compound & symmetry & case & experiment & method & result \\
\hline
Mg₃₁GaAsSe₃₁ & R3m, rhombohedral & - & - & HSEsol & D_calc 3.36 g/cc \\
GaV₄S₈ & F-43m, cubic & - & - & r²SCAN & D_calc 3.85 g/cc; E_compound − E_competing phases -19 meV/atom; E_coh per atom 4.61 eV per atom \\
AgSb₂O₆ & C2/m, monoclinic & - & - & r²SCAN & D_calc 6.43 g/cc; E_compound − E_competing phases 27 meV/atom; E_coh per atom 3.96 eV per atom \\
Bi₄Al₅Ir₃O₁₈ & P2, monoclinic & - & - & r²SCAN & D_calc 7.87 g/cc; E_compound − E_competing phases 103 meV/atom; E_coh per atom 5.24 eV per atom \\
calcium metatantalate & Pbcn, orthorhombic & - & - & r²SCAN & D_calc 7.28 g/cc; E_compound − E_competing phases 22 meV/atom; E_coh per atom 7.16 eV per atom \\
NaGa₂HfSiN₅ & Pm, monoclinic & - & - & r²SCAN & D_calc 6.28 g/cc; E_compound − E_competing phases 120 meV/atom; E_coh per atom 5.18 eV per atom \\
BeZnAsI & Cc, monoclinic & - & - & r2SCAN+rVV10 & D_calc 4.86 g/cc; E_compound − E_competing phases 49 meV/atom; E_coh per atom 2.85 eV per atom \\
CsMoReO₇ & Cc, monoclinic & - & - & r2SCAN+U+rVV10 & D_calc 5.62 g/cc \\
SrHg₄In₂ & I4/mmm, tetragonal & - & - & r²SCAN & D_calc 10.07 g/cc; E_coh per atom 1.45 eV per atom; DOS at EF 0.38 per eV per atom \\
Sr₇Cu₁₆ZnO₂₄ & Pmm2, orthorhombic & - & - & r2SCAN+U & D_calc 5.56 g/cc \\
Co₆Zn₂N & Fm-3m, cubic & - & - & r²SCAN & D_calc 8.60 g/cc; E_compound − E_competing phases 80 meV/atom; E_coh per atom 3.97 eV per atom; DOS at EF 0.74 per eV per atom \\
ferberite (FeWO4) & P2/c & - & density = 7.51 g/cm³ (ferberite) & r2SCAN+U & D_calc 7.46 g/cc; E_compound − E_competing phases -78 meV/atom \\
GaAlS₃ & P-3m1, trigonal & - & - & r2SCAN+rVV10 & D_calc 3.21 g/cc; E_compound − E_competing phases 25 meV/atom; E_coh per atom 4.22 eV per atom \\
AgAu₂TaSe₄ & P-42m, tetragonal & - & - & r2SCAN+rVV10 & D_calc 7.46 g/cc; E_compound − E_competing phases 90 meV/atom; E_coh per atom 4.08 eV per atom \\
Co2MnN3 & I-4m2 & - & - & r²SCAN & D_calc 5.93 g/cc; E_compound − E_competing phases 93 meV/atom; E_coh per atom 4.62 eV per atom; DOS at EF 0.43 per eV per atom \\
Na₂Mg₂NiGa₄Al₁₈Ti₂O₄₁ & Cm, monoclinic & - & - & r²SCAN & D_calc 3.94 g/cc; E_compound − E_competing phases 64 meV/atom; E_coh per atom 5.99 eV per atom \\
tin(IV) carbonate & P2₁/c, monoclinic & - & - & r²SCAN & D_calc 3.90 g/cc; E_coh per atom 5.45 eV per atom \\
CdPa₂O₆ & P-31m, trigonal & without spin polarization & - & r²SCAN & D_calc 8.12 g/cc; E_coh per atom 6.53 eV per atom \\
scheelite-type neodymium tantalate & - & - & - & r²SCAN & D_calc 7.97 g/cc; E_compound − E_competing phases 12 meV/atom \\
TiW₄C₅ & P-6m2, hexagonal & - & - & r²SCAN & D_calc 13.62 g/cc; E_compound − E_competing phases 4 meV/atom; E_coh per atom 7.82 eV per atom; DOS at EF 0.13 per eV per atom \\
Sc7IrMo8O32 & P2 & - & - & r2SCAN+U & D_calc 5.41 g/cc; E_compound − E_competing phases 47 meV/atom \\
CuAl₃TeS₄ & C2, monoclinic & - & - & r²SCAN & D_calc 3.38 g/cc; E_compound − E_competing phases 57 meV/atom; E_coh per atom 4.15 eV per atom \\
CaLaSi₂Te₆ & R3, rhombohedral & - & - & r2SCAN+rVV10 & D_calc 4.90 g/cc; E_compound − E_competing phases 143 meV/atom; E_coh per atom 3.89 eV per atom; DOS at EF 0.55 per eV per atom \\
lead aluminate & Cm, monoclinic & - & PbAl2O4 (P21): density = 5640 kg/m³ & r²SCAN & D_calc 5.62 g/cc; E_coh per atom 5.72 eV per atom \\